Calculated properties

Li2Ho3F11 (P1); r2SCAN; density ρ: 5.79 g cm⁻³; energy relative to the most stable decomposition products: 88 meV/atom
orthorhombic YPaPt₂ (Pmmn); PBEsol; density ρ: 13.60 g cm⁻³; total DOS at the Fermi energy: 1.03 per eV per atom
spinel MnCr2S4 (Fd-3m); r2SCAN; density ρ: 3.70 g cm⁻³; energy relative to the most stable decomposition products: -27 meV/atom; atomisation energy per atom: 4.25 eV per atom
hexagonal SrGaO(BO₃) (P6̄); r2SCAN; density ρ: 4.66 g cm⁻³; energy relative to the most stable decomposition products: 35 meV/atom; atomisation energy per atom: 5.83 eV per atom
K8Li8Cd3S11 (P3m1); r2SCAN+rVV10; density ρ: 2.59 g cm⁻³; energy relative to the most stable decomposition products: 31 meV/atom; atomisation energy per atom: 3.25 eV per atom
Bi2Ge7Te10 (R3m); r2SCAN+rVV10; density ρ: 6.65 g cm⁻³; energy relative to the most stable decomposition products: 42 meV/atom; atomisation energy per atom: 3.17 eV per atom
tetragonal CoOs₃Ir₆ (P4/nmm); r2SCAN; density ρ: 21.31 g cm⁻³; atomisation energy per atom: 7.15 eV per atom; total DOS at the Fermi energy: 0.79 per eV per atom
cubic Mn₈Co₃Ni₅ (Pm3̄m); r2SCAN; density ρ: 7.81 g cm⁻³; energy relative to the most stable decomposition products: -48 meV/atom; atomisation energy per atom: 4.24 eV per atom; total DOS at the Fermi energy: 0.13 per eV per atom
hexagonal Co₆BP₂ (P6̄2m); r2SCAN; density ρ: 7.93 g cm⁻³; atomisation energy per atom: 4.86 eV per atom; total DOS at the Fermi energy: 0.723 per eV per atom
tetragonal potassium hexachloromolybdate(IV) (I4/mmm); r2SCAN; density ρ: 2.66 g cm⁻³; energy relative to the most stable decomposition products: -35 meV/atom; atomisation energy per atom: 3.37 eV per atom
rhombohedral antimony triiodide (R3̄); r2SCAN+rVV10; density ρ: 5.07 g cm⁻³; energy relative to the most stable decomposition products: -128 meV/atom; atomisation energy per atom: 2.16 eV per atom [measured: density 4.85 g/cm³ (299 K), cohesive energy 1.73 eV per atom (heats of formation)]
SrPdCl6 (C2/c); r2SCAN+rVV10; density ρ: 3.43 g cm⁻³; energy relative to the most stable decomposition products: -37 meV/atom; atomisation energy per atom: 3.27 eV per atom